Computed values

compound & symmetry & case & method & result \\
\hline
monoclinic SrHfV$_2$O$_8$ & C2/m, #12 & +1.5% axial strain in the [001] direction & r²SCAN & maximum first-shell O–neighbour separation r$_{max}$ 1.751 angstrom; avg. transverse strain ε$_T$ -0.415 % \\
monoclinic lead titanate & P2$_1$/m, #11 & biaxially strained by +1.5% in the (100) plane & r²SCAN & maximum first-shell O–neighbour separation r$_{max}$ 2.000 angstrom; out-of-plane strain ε$_⊥$ for the (100) orientation -1.231 % \\
orthorhombic BeCd$_2$O$_3$ & Imm2, #44 & biaxially strained by -0.8% in the (001) plane & HSE06 & maximum first-shell O–neighbour separation r$_{max}$ 1.813 angstrom; out-of-plane strain ε$_⊥$ for the (001) orientation 1.007 % \\
triclinic CuAgAl$_2$C$_2$O$_2$Cl$_8$ & P1, #1 & +1.5% axial strain in the [010] direction & r2SCAN+D3(BJ) & maximum first-shell O–neighbour separation r$_{max}$ 1.131 angstrom; avg. transverse strain ε$_T$ -0.369 % \\